| compound | space group | system | functional | remark | result |
|---|---|---|---|---|---|
| YGeBi | Cmcm, orthorhombic | (0 0 1) facet, 12.4 Å thick layer | HISS | doubtful: it includes the strain energy of another functional's geometry | surface energy γ 0.70 J m-2 |
| ZrNbN2 | P63mc, hexagonal | - | HSEsol | - | density of electronic states g(E) within roughly 0.4 eV on either side of the Fermi level 0.338 states/eV per atom |
| Cs4RuO4 | I4/m, tetragonal | - | PET-OMat-S (machine-learned potential) | not the ground state | volume per atom 25.7 Å3/atom |
| Ba2Y2O5 | C2/m, monoclinic | - | HLE17 | - | CBM effective mass 0.78 mₑ |